First-principles data

crystal & system & theory & remark & result \\
\hline
YF$_{3}$(010) plus one YF$_{3}$ unit & reaction Y* + 3 F* + SiCl4(g) → YF2Cl(g) + SiFCl3(g) at the added Y atom (originally bonded to 6 F), A = 1.66 nm² per surface cell & HSE06-D3(BJ)//r²SCAN+rVV10 & r2SCAN+rVV10 missed its lab check on which materials etch & overall reaction energy per atom removed 2.84 eV \\
SiF$_{3}$–NHBH$_{2}$ + H2O (aqueous Si–N cleavage assisted by H$_{3}$PO$_{4}$, SiBN cluster model) & associative pathway, 3 additional explicit waters, etchant concentration 1 mol/L & ωB97M-V/SMD//B3LYP-D4 & this method missed its lab check; ωB97M-V's Si-N barriers are far below those from measured etch rates & gas-phase electronic contribution to the activation free energy at 25 °C -20.8 kJ/mol; implicit-solvent correction to the activation free energy at 25 °C 26.7 kJ/mol; ZPE contribution to ΔG‡ at 25 °C 2.7 kJ/mol; thermal enthalpy contribution to ΔG‡ at 25 °C -4.3 kJ/mol; activation entropy term −TΔS‡ at 25 °C 64.1 kJ/mol \\
reaction Rh(acac)(cod)* → Rh(cod)* + acac* on Rh(111) precovered with 7.6 O per nm² & 1.57 nm² cell, acac: acetylacetonate, cod: 1,5-cyclooctadiene & rev-vdW-DF2 & this method missed its lab check on clean surfaces' barriers; the layer has a lower arrangement that the search missed; the layer rearranges into a higher form than its reference, and a lower one may exist; the search may have missed a lower arrangement of the layer; the clean surface's value is doubtful & TS energy shift, covered minus clean surface, gas-referenced 1.64 eV \\
amorphous In-Zn-O with In:Zn = 1:5 & O atom (bonded to 4 Zn; 3.59 Å from the defect) at an O vacancy holding one H (charge +1; as H on metal; the missing O was bonded to 1 In and 3 Zn; nearest metals Zn at 2.0 Å, Zn at 2.2 Å, In at 2.6 Å, Zn at 2.7 Å and Zn at 3.2 Å) & r2SCAN & such values missed their lab check; a learned potential made the glass; the sign means little, as η is near 1 & ¹⁷O quadrupolar coupling constant C_Q -1.43 MHz; quadrupolar asymmetry 0.96 \\